DFT results

Formula  Space group  Theory  Density of states within about 0.2 eV of the Fermi level [states/eV per atom]
yttrium aluminum silicide YAlSi  P-62m  optB88-vdW  0.337